| formula | space group | system | theory | remark | result | experiment |
|---|---|---|---|---|---|---|
| Sn4Ge2Se3Te3 | P2/m | under 2 GPa pressure | PBEsol | - | average volume per atom 26.0 A^3/atom | - |
| uranium diarsenide | Pnma | biaxial ε_∥ = +1.2%, (100) plane | r²SCAN | - | DOS near E_F (about ±0.4 eV) 0.721 states/eV per atom; spin polarisation in the vicinity of the Fermi level 83.37 %; maximum site-projected spin moment 2.040 μB | unstrained UAs2 (P4/nmm): ordered moment 1.61 μB (for U, neutron diffraction) |
| Li3TaNb2Co3Al3 | Cc | - | PBEsol | - | enthalpy of formation -0.19 eV per atom | - |
| AlSiSb | P3m1 | biaxial ε_∥ = -3%, (11-20) plane | PBEsol | - | strain-induced change in total energy 18.67 meV atom⁻¹; mean biaxial stress (tension positive) -3.823 GPa | - |
| Nb2W3Mo4 | P-3m1 | - | MACE-MPA-0 (machine-learned potential) | without LO-TO splitting | top zone-centre optical mode 249 1/cm | - |
| RhCu3Al6 | P3m1 | - | WC | doubtful: it includes the strain energy of another functional's geometry | enthalpy of formation -0.39 eV per atom | - |
| TaW2 | P63/mmc | - | HSE06 | - | DOS near E_F (about ±0.4 eV) 0.547 states/eV per atom; G_Hill 100.7 GPa; VRH-averaged elastic modulus E 269.2 GPa; single-crystal elastic constant C11 433.3 GPa; single-crystal elastic constant C12 200.4 GPa; single-crystal elastic constant C13 196.0 GPa | - |
| TiP4 | Cmmm | - | rVV10 | - | incompressibility 96 GPa | - |
| ScTiO3 | Pmn21 | - | r²SCAN | doubtful: the gap is so narrow that the bands may be inverted | m_e* 1.82 m₀ | - |
| C6H8N2O2Se | P21/c | constrained to the C6H8N2O2S lattice | rVV10 | - | m_e* 1.32 m₀ | - |
| Hf2PtS2Se4 | Cm | -1% uniaxial strain parallel to [001] | r2SCAN+D3(BJ) | - | longest Se bond length in the first coordination shell 2.712 Å; mean transverse strain ε_trans 0.334 % | - |
| ordered Mg0.25Zn0.75Se | P-4m2 | - | r²SCAN | - | m_e* 0.15 m₀ | - |